Q: What does rev-vdW-DF2 give for cyclo[C(CC)CCCHCHCH] adsorbed on Mo(321)?
A: The closest C(ads)–Mo(surf) contact is 2.13 Å and the d_max(C-C) within the adsorbate is 1.47 Å.